First-principles data

| compound | space group | case | method | remark | result |
|---|---|---|---|---|---|
| cesium manganese phosphide (CsMn2P2) | No. 139 | non-spin-polarized | r2SCAN meta-GGA | doubtful: it includes the strain energy of another functional's geometry | energy relative to the ferromagnetic start 592.2 meV per Mn atom |
| Y-Sc compound YSc | No. 187 | ε_[0001] = +1.5%, uniaxial | PET-MAD-S 1.6 (machine-learned potential) | - | volume 29.6 Å³ per atom |
| Sc2InN3 | P-3m1 | - | WC | - | electron effective mass 0.52 electron masses |
| HfO8SiSnZr | No. 47 | strained +4.5% in shear between [010] and [100] | DFT (PBEsol) | - | calculated band gap 1.62 eV |
| CuAu-ordered AsGa2Sb | - | ε_[001] = +3%, uniaxial | DFT (PBE) | - | energy relative to the unstrained cell 4.269 meV/atom |
| potassium lanthanum zirconium oxide (KLaZr2O6) | No. 121 | under biaxial strain of +4.5% in the (100) plane | MACE-MPA-0 (machine-learned potential) | - | volume 14.9 Å³ per atom |
| Ru-Cu-Al compound RuCu4Al10 | No. 166 | under biaxial strain of +0.8% in the (0001) plane | DFT (PBEsol) | - | lattice constant a 4.090 Å; lattice constant c 49.86 Å; density 4.311 g/cm³; mean distance to the nearest neighbour 2.490 Å; shortest distance from Cu to its first shell of neighbours 2.475 Å; longest distance from Cu to its first shell of neighbours 2.548 Å |
| cesium niobate | No. 38 | - | r2SCAN meta-GGA | - | calculated smallest direct gap 4.738 eV |
| titanium tantalum oxide (TiTaO4) | No. 36 | - | r2SCAN meta-GGA | - | magnetic moment 0.17 μB per atom |
| tungsten molybdenum selenide (WMoSe4) | - | two-dimensional (2D) nanosheet, in-plane strain: +2%, biaxial | PW91 | - | hole mass (harmonic mean over directions) 0.511 m_e |
| sodium yttrium scandium sulfide (NaY2ScS4) | No. 12 | ε_[010] = -1.5%, uniaxial | PET-MAD-S 1.6 (machine-learned potential) | - | volume 20.4 Å³ per atom |
| CN5Nb5Zr | No. 156 | at 8 gigapascals | r2SCAN meta-GGA | - | lattice constant a 3.133 Å; lattice constant c 15.22 Å; density 8.181 g/cm³; mean distance to the nearest neighbour 2.188 Å; mean distance from the Zr site to its 6 nearest neighbours 2.237 Å |